DFT results

HSE06@PBE gives the ordered Cs₀.₅Li₀.₅Br(100) surface (P4/nmm) (13.1 Å film) a VBM depth below vacuum of 6.80 eV.